Zn2CdS3 in Cmc21 by SevenNet-0 (machine-learned potential) -> heat of formation -0.75 eV atom⁻¹
tellurite (tellurium dioxide), isolated sheet, 1 layer thick by DFT (r2SCAN) (remark: doubtful: it includes the strain energy of another functional's geometry) -> heat of formation -1.08 eV atom⁻¹
Cd2PCl in P3m1 by optB88-vdW (remark: doubtful: it includes the strain energy of another functional's geometry) -> heat of formation -0.43 eV atom⁻¹
Co2ThAs2 in P4/nmm by DFT-LDA (remark: doubtful: it includes the strain energy of another functional's geometry) -> heat of formation -0.90 eV atom⁻¹
Nb3Zr2C2N3 in Cm by DFT-LDA (remark: doubtful: it includes the strain energy of another functional's geometry) -> heat of formation -1.46 eV atom⁻¹
AgNi in P-6m2 by DFT (PBEsol) -> heat of formation 0.28 eV atom⁻¹
MoGe in P6/mmm by DFT (PBE) -> heat of formation 0.05 eV atom⁻¹
ZnHgSe2O8 in Pm by SevenNet-l3i5 (machine-learned potential) -> heat of formation -0.67 eV atom⁻¹
TaS4 in P4/mcc by WC -> heat of formation -0.66 eV atom⁻¹
Pb5S4Te in C2/m by PET-OMat-S (machine-learned potential) -> heat of formation -0.51 eV atom⁻¹
rock-salt scandium monocarbide by DFT (PBEsol) -> heat of formation -0.20 eV atom⁻¹
chalcopyrite copper aluminum ditelluride by PET-OMat-S (machine-learned potential) -> heat of formation -0.34 eV atom⁻¹
wurtzite aluminum antimonide in P63mc by DFT (PBEsol) (remark: doubtful: it includes the strain energy of another functional's geometry) -> heat of formation -0.12 eV atom⁻¹ [experiment: AlSb (sphalerite, F-43m): formation enthalpy = -12.44 kcal/mol (298 K, extrapolated from 800 K with constant ΔCp, solid-electrolyte emf)]
NbTiCN in P-6m2 by PET-OMat-S (machine-learned potential) -> heat of formation -1.00 eV atom⁻¹
CsSb2S4 in P-1 by DFT-LDA (remark: doubtful: it includes the strain energy of another functional's geometry) -> heat of formation -0.60 eV atom⁻¹
Zn3Ba3AsPTeO14 in P3 by MACE-MPA-0 (machine-learned potential) -> heat of formation -2.20 eV atom⁻¹